amorphous 3:1:2 indium-gallium-zinc oxide, In atom (bonded to 6 O; 3.81 Å from the defect) at an O vacancy holding one H (charge +1; as H on metal; the missing O was bonded to 2 In, 1 Ga and 1 Zn; nearest metals In at 2.0 Å, In at 2.2 Å, Ga at 2.3 Å, Zn at 2.9 Å and Ga at 3.3 Å) | r2SCAN (remark: not checked against measurements; a learned potential made the glass; without the cell's charged background, about 0.2 eV higher per unit of positive charge; with the core hole its sign may differ) | In 1s BE shift (initial state only) vs. mean In BE of the defect-free film -0.24 eV | In 1s binding energy shift in the initial-state approximation, relative to the same atom without the defect -0.09 eV
amorphous In2O3, In atom (neighbours O at 2.08, 2.17, 2.24, 2.30 and 2.62 Å; H at 1.81 Å; nearest metal In at 3.21 Å; 1.81 Å from the defect) at an O vacancy holding one H (charge +1; as H on metal; the missing O was bonded to 4 In; nearest metals In at 2.0 Å, In at 2.5 Å, In at 2.6 Å, In at 3.0 Å and In at 3.7 Å) | r2SCAN (remark: not checked against measurements; a learned potential made the glass; without the cell's charged background, about 0.2 eV higher per unit of positive charge; with the core hole its sign may differ) | In 1s BE shift (initial state only) vs. mean In BE of the defect-free film 0.61 eV | In 1s binding energy shift in the initial-state approximation, relative to the same atom without the defect 0.34 eV
a-InGaO (In:Ga = 1:2), In atom (bonded to 5 O; 3.16 Å from the defect) at an O vacancy holding one H (charge +1; as H on metal; the missing O was bonded to 1 In and 2 Ga; nearest metals Ga at 1.9 Å, Ga at 2.0 Å, In at 2.3 Å, In at 3.3 Å and Ga at 3.5 Å) | r2SCAN (remark: not checked against measurements; a learned potential made the glass; without the cell's charged background, about 0.2 eV higher per unit of positive charge; with the core hole its sign may differ) | In 1s BE shift (initial state only) vs. mean In BE of the defect-free film 0.36 eV | In 1s binding energy shift in the initial-state approximation, relative to the same atom without the defect 0.09 eV
amorphous 4:1:1 indium-gallium-zinc oxide, In atom (with a share of the trapped electrons; neighbours O at 2.12, 2.14, 2.23 and 2.33 Å; nearest metal Zn at 2.57 Å; 2.33 Å from the defect) at interstitial H (charge -1; as a hydroxyl; nearest metals In at 2.3 Å, Zn at 2.4 Å, In at 2.6 Å, In at 2.7 Å and In at 3.4 Å) | r2SCAN (remark: not checked against measurements; a learned potential made the glass; it may ionize in a larger cell; metals trap two of the electrons, and in HSE06 such forms are almost never as stable as charge +1; includes a lasting rearrangement of the glass; without the cell's charged background, about 0.2 eV higher per unit of positive charge; with the core hole its sign may differ) | In 1s BE shift (initial state only) vs. mean In BE of the defect-free film 0.04 eV | In 1s binding energy shift in the initial-state approximation, relative to the same atom without the defect -0.59 eV
amorphous 3:2:1 indium-gallium-zinc oxide, In atom (bonded to 5 O; 3.88 Å from the defect) at interstitial H (charge -1; as a hydroxyl; nearest metals Ga at 2.3 Å, Zn at 2.5 Å, Ga at 2.6 Å, In at 2.8 Å and In at 2.8 Å) | r2SCAN (remark: not checked against measurements; a learned potential made the glass; metals trap two of the electrons, and in HSE06 such forms are almost never as stable as charge +1; includes a lasting rearrangement of the glass; without the cell's charged background, about 0.2 eV higher per unit of positive charge; with the core hole its sign may differ) | In 1s BE shift (initial state only) vs. mean In BE of the defect-free film 0.00 eV | In 1s binding energy shift in the initial-state approximation, relative to the same atom without the defect -0.28 eV
amorphous 1:3:2 indium-gallium-zinc oxide, In atom (bonded to 5 O; 3.78 Å from the defect) at an O vacancy holding one H (charge -1; as H on metal; the missing O was bonded to 2 In and 1 Ga; nearest metals In at 1.4 Å, In at 1.8 Å, Ga at 2.3 Å, Zn at 3.4 Å and Zn at 3.4 Å) | r2SCAN (remark: not checked against measurements; a learned potential made the glass; metals trap two of the electrons, and in HSE06 such forms are almost never as stable as charge +1; without the cell's charged background, about 0.2 eV higher per unit of positive charge; with the core hole its sign may differ) | In 1s BE shift (initial state only) vs. mean In BE of the defect-free film -0.32 eV | In 1s binding energy shift in the initial-state approximation, relative to the same atom without the defect 0.13 eV
amorphous 1:1:4 indium-gallium-zinc oxide, In atom (bonded to 6 O; 2.72 Å from the defect) at interstitial H (charge -1; as a hydroxyl; nearest metals Ga at 2.5 Å, In at 2.5 Å, In at 2.6 Å, In at 2.7 Å and Zn at 2.8 Å) | r2SCAN (remark: not checked against measurements; a learned potential made the glass; it may ionize in a larger cell; metals trap two of the electrons, and in HSE06 such forms are almost never as stable as charge +1; includes a lasting rearrangement of the glass; without the cell's charged background, about 0.2 eV higher per unit of positive charge; with the core hole its sign may differ) | In 1s BE shift (initial state only) vs. mean In BE of the defect-free film 0.07 eV | In 1s binding energy shift in the initial-state approximation, relative to the same atom without the defect 0.19 eV
a-InGaZnO4 obtained at a quenching rate of 3 K ps⁻¹, In atom (bonded to 5 O; 3.33 Å from the defect) at an O vacancy (charge 0; the missing O was bonded to 1 In and 2 Ga; nearest metals Ga at 1.7 Å, In at 1.9 Å, Ga at 2.4 Å, In at 3.3 Å and Ga at 3.4 Å) | r2SCAN (remark: not checked against measurements; a learned potential made the glass; with the core hole its sign may differ) | In 1s BE shift (initial state only) vs. mean In BE of the defect-free film 0.13 eV | In 1s binding energy shift in the initial-state approximation, relative to the same atom without the defect -0.15 eV
a-InZnO (In:Zn = 1:3), In atom (bonded to 6 O; 3.00 Å from the defect) at interstitial H (charge -1; as a hydroxyl; nearest metals In at 2.4 Å, Zn at 2.5 Å, Zn at 2.6 Å, Zn at 2.8 Å and Zn at 2.9 Å) | r2SCAN (remark: not checked against measurements; a learned potential made the glass; it may ionize in a larger cell; metals trap two of the electrons, and in HSE06 such forms are almost never as stable as charge +1; includes a lasting rearrangement of the glass; without the cell's charged background, about 0.2 eV higher per unit of positive charge; with the core hole its sign may differ) | In 1s BE shift (initial state only) vs. mean In BE of the defect-free film 0.56 eV | In 1s binding energy shift in the initial-state approximation, relative to the same atom without the defect 0.21 eV
amorphous 2:1:2 indium-gallium-zinc oxide, In atom (bonded to 6 O; 3.78 Å from the defect) at interstitial H (charge -1; as H on metal; nearest metals Zn at 1.6 Å, In at 2.0 Å, Zn at 2.8 Å, Zn at 3.5 Å and Zn at 3.6 Å) | r2SCAN (remark: not checked against measurements; a learned potential made the glass; usually not the lowest form at this charge; without the cell's charged background, about 0.2 eV higher per unit of positive charge; with the core hole its sign may differ) | In 1s BE shift (initial state only) vs. mean In BE of the defect-free film 0.10 eV | In 1s binding energy shift in the initial-state approximation, relative to the same atom without the defect 0.03 eV
amorphous 2:1:3 indium-gallium-zinc oxide, In atom (bonded to 6 O; 2.88 Å from the defect) at interstitial H (charge -1; as a hydroxyl; nearest metals Zn at 2.5 Å, Zn at 2.6 Å, In at 2.7 Å, In at 2.9 Å and Zn at 2.9 Å) | r2SCAN (remark: not checked against measurements; a learned potential made the glass; it may ionize in a larger cell; metals trap two of the electrons, and in HSE06 such forms are almost never as stable as charge +1; without the cell's charged background, about 0.2 eV higher per unit of positive charge; with the core hole its sign may differ) | In 1s BE shift (initial state only) vs. mean In BE of the defect-free film 0.25 eV | In 1s binding energy shift in the initial-state approximation, relative to the same atom without the defect -0.10 eV
amorphous 3:1:1 indium-gallium-zinc oxide, In atom (bonded to 5 O; 3.81 Å from the defect) at an O vacancy holding one H (charge +1; as H on metal; the missing O was bonded to 3 In and 1 Ga; nearest metals Ga at 2.0 Å, In at 2.3 Å, In at 2.4 Å, In at 2.5 Å and In at 2.9 Å) | r2SCAN (remark: not checked against measurements; a learned potential made the glass; without the cell's charged background, about 0.2 eV higher per unit of positive charge; with the core hole its sign may differ) | In 1s BE shift (initial state only) vs. mean In BE of the defect-free film 0.20 eV | In 1s binding energy shift in the initial-state approximation, relative to the same atom without the defect 0.11 eV
a-InGaO (In:Ga = 1:1), In atom (bonded to 4 O and 1 H; to 4 O without the defect; 2.30 Å from the defect) at interstitial H (charge -1; as H on metal; nearest metals In at 1.8 Å, Ga at 2.1 Å, In at 2.3 Å, Ga at 3.3 Å and In at 3.4 Å) | r2SCAN (remark: not checked against measurements; a learned potential made the glass; usually not the lowest form at this charge; without the cell's charged background, about 0.2 eV higher per unit of positive charge; with the core hole its sign may differ) | In 1s BE shift (initial state only) vs. mean In BE of the defect-free film 0.11 eV | In 1s binding energy shift in the initial-state approximation, relative to the same atom without the defect -0.11 eV
amorphous 10:1:1 indium-gallium-zinc oxide, In atom (with a share of the trapped electrons; neighbours O at 2.10, 2.12, 2.15 and 2.28 Å; nearest metal In at 2.87 Å; 1.85 Å from the defect) at an O vacancy (charge 0; the missing O was bonded to 3 In; nearest metals In at 1.5 Å, In at 1.9 Å, In at 2.6 Å, In at 3.0 Å and In at 3.5 Å) | r2SCAN (remark: not checked against measurements; a learned potential made the glass; with the core hole its sign may differ) | In 1s BE shift (initial state only) vs. mean In BE of the defect-free film 0.35 eV | In 1s binding energy shift in the initial-state approximation, relative to the same atom without the defect 0.34 eV
a-InGaO (In:Ga = 3:1), In atom (with a share of the trapped electrons; neighbours O at 2.04, 2.10 and 2.13 Å; nearest metal Ga at 2.50 Å; 3.95 Å from the defect) at interstitial H (charge -1; as a hydroxyl; nearest metals Ga at 2.5 Å, Ga at 2.5 Å, In at 2.5 Å, In at 2.6 Å and In at 2.7 Å) | r2SCAN (remark: not checked against measurements; a learned potential made the glass; metals trap two of the electrons, and in HSE06 such forms are almost never as stable as charge +1; without the cell's charged background, about 0.2 eV higher per unit of positive charge; with the core hole its sign may differ) | In 1s BE shift (initial state only) vs. mean In BE of the defect-free film 0.11 eV | In 1s binding energy shift in the initial-state approximation, relative to the same atom without the defect -0.14 eV
amorphous 5:1:3 indium-gallium-zinc oxide, In atom (bonded to 6 O; 2.57 Å from the defect) at an O vacancy holding two H (charge +2; as one H on metal and a hydroxyl; the missing O was bonded to 2 In and 1 Zn; nearest metals In at 2.0 Å, In at 2.1 Å, Zn at 2.3 Å, In at 3.2 Å and Zn at 3.3 Å) | r2SCAN (remark: not checked against measurements; a learned potential made the glass; without the cell's charged background, about 0.2 eV higher per unit of positive charge; with the core hole its sign may differ) | In 1s BE shift (initial state only) vs. mean In BE of the defect-free film -0.24 eV | In 1s binding energy shift in the initial-state approximation, relative to the same atom without the defect -0.07 eV
a-InZnO (In:Zn = 5:1), In atom (bonded to 4 O; 2.99 Å from the defect) at an O vacancy (charge 0; the missing O was bonded to 3 In and 1 Zn; nearest metals In at 1.8 Å, Zn at 2.4 Å, In at 2.6 Å, In at 2.7 Å and In at 3.0 Å) | r2SCAN (remark: not checked against measurements; a learned potential made the glass; it may ionize in a larger cell; with the core hole its sign may differ) | In 1s BE shift (initial state only) vs. mean In BE of the defect-free film 0.43 eV | In 1s binding energy shift in the initial-state approximation, relative to the same atom without the defect 0.28 eV
a-InZnO (In:Zn = 1:1), In atom (with a share of the trapped electrons; neighbours O at 2.13, 2.18, 2.21, 2.22 and 2.62 Å; nearest metal In at 2.93 Å; 2.56 Å from the defect) at interstitial H (charge -1; as a hydroxyl; nearest metals Zn at 2.5 Å, In at 2.6 Å, In at 2.7 Å, Zn at 2.8 Å and In at 2.8 Å) | r2SCAN (remark: not checked against measurements; a learned potential made the glass; it may ionize in a larger cell; metals trap two of the electrons, and in HSE06 such forms are almost never as stable as charge +1; includes a lasting rearrangement of the glass; without the cell's charged background, about 0.2 eV higher per unit of positive charge; with the core hole its sign may differ) | In 1s BE shift (initial state only) vs. mean In BE of the defect-free film 0.19 eV | In 1s binding energy shift in the initial-state approximation, relative to the same atom without the defect 0.39 eV
a-InZnO (In:Zn = 2:1), In atom (bonded to 4 O; 2.19 Å from the defect) at an O vacancy (charge +2; the missing O was bonded to 3 In; nearest metals In at 2.2 Å, In at 2.2 Å, In at 2.8 Å, In at 3.3 Å and In at 3.6 Å) | r2SCAN (remark: not checked against measurements; a learned potential made the glass; includes a lasting rearrangement of the glass; without the cell's charged background, about 0.2 eV higher per unit of positive charge; with the core hole its sign may differ) | In 1s BE shift (initial state only) vs. mean In BE of the defect-free film 0.73 eV | In 1s binding energy shift in the initial-state approximation, relative to the same atom without the defect 0.48 eV
amorphous 4:2:3 indium-gallium-zinc oxide, In atom (bonded to 4 O; to 5 O without the defect; 2.43 Å from the defect) at an O vacancy holding one H (charge +1; as H on metal; the missing O was bonded to 3 In; nearest metals In at 2.1 Å, In at 2.2 Å, In at 2.4 Å, In at 3.1 Å and In at 3.2 Å) | r2SCAN (remark: not checked against measurements; a learned potential made the glass; without the cell's charged background, about 0.2 eV higher per unit of positive charge; with the core hole its sign may differ) | In 1s BE shift (initial state only) vs. mean In BE of the defect-free film 0.30 eV | In 1s binding energy shift in the initial-state approximation, relative to the same atom without the defect 0.42 eV
amorphous In-Ga-Zn oxide (In:Ga:Zn = 1:2:1), In atom (bonded to 5 O; 3.73 Å from the defect) at an O vacancy (charge 0; the missing O was bonded to 1 Ga and 3 Zn; nearest metals Zn at 1.5 Å, Zn at 1.6 Å, Zn at 1.6 Å, Ga at 2.7 Å and In at 3.5 Å) | r2SCAN (remark: not checked against measurements; a learned potential made the glass; with the core hole its sign may differ) | In 1s BE shift (initial state only) vs. mean In BE of the defect-free film -0.03 eV | In 1s binding energy shift in the initial-state approximation, relative to the same atom without the defect 0.17 eV